According to r2SCAN, Ni6Y3N (space group Immm, orthorhombic) (remark: the magnetic order is undecided) has a magnetic moment per atom of 0.09 Bohr magnetons per atom.

At the PBEsol+DMFT at 600 K with a fixed double counting level, Co7H (space group R-3m) (double counting: fixed, kelvin: 600) shows a proportion of states on the magnetic ions at the poorer edge of the DMFT band gap, defined as 0 if the gap is absent or set by a broad band of 0.00 %.

At the r2SCAN level, BaPrZnSbO6 (space group R3) shows a crystal density of 7.04 g/cm^3 and an energy relative to competing phases of 36 meV/atom.

According to r2SCAN, Mn4Bi2O9 (space group C2/c, monoclinic) has a crystal density of 7.11 g/cm^3, an energy relative to competing phases of 59 meV/atom and a cohesion energy of 4.66 eV per atom.

According to r2SCAN, Re2MoNaO6 (space group P-1, triclinic) has an energy relative to competing phases of 49 meV/atom.

According to r2SCAN, Cu5Mn2Ba2Ge2As2 (space group I4/mmm, tetragonal) has a largest site-resolved magnetic moment of 3.93 μB, a saturation magnetization of 0.00 T, an absolute value of the spin polarization at E_F of 0.00 % and a magnetic energy difference ΔE = E_other − E_FM (lowest-energy other order) of -427 meV per magnetic atom.

At the r2SCAN level, RuInSrO5 (space group P-1, triclinic) shows a cell volume per atom of 14.7 Å^3/atom.

According to r2SCAN, the (111) surface plane of Co3Si5 (space group C2/m, monoclinic) (treated as non-magnetic) has a vacuum work function of 4.97 eV.